We ran PBE on C40 TaSi2 (0001) in P6_222 (11.0 Å film) and found that its mean nearest-neighbour distance is 2.594 Å, its z_max − z_min of the slab's atomic positions is 8.995 Å and its minimum interatomic distance is 2.540 Å. When orthorhombic AlSc2N3 (001) in Immm (13.9 Å film) is calculated with revPBE (remark: doubtful: it includes the strain energy of another functional's geometry), the surface energy σ is 2.57 J/m^2. When O_i^{0} in rutile TiO2 in P4_2/mnm (24-atom cell, O-rich) is calculated with SevenNet-l3i5+D3(BJ) (machine-learned potential), the formation energy is 1.69 eV. We ran HSE06 on the (110) surface of Mg2Si in Fm-3m (11.2 Å film) and found that its electron affinity is 3.42 eV. We ran PBE on N_O (site 2 of 2) in orthorhombic ordered Ge0.5Si0.5O2 in C222_1 (12.5% N) (remark: doubtful) and found that its maximum site-projected spin moment is 0.559 μB. When Ru substituting for Fe in Co2FeSi in Fm-3m (1 in 8) is calculated with PBEsol, the substitution energy is 1.18 eV. We ran PBE on a vanadium-for-Zr substitution (site 2 of 2) in orthorhombic ordered Hf0.25Zr0.75O2 in Pmm2 (1 in 12) (remark: doubtful) and found that its maximum site-projected spin moment is 0.731 μB. When orthorhombic MgCd2S3 in Pmn2_1 is calculated with WC (remark: doubtful: it includes the strain energy of another functional's geometry), the ΔEf is -0.91 eV/atom.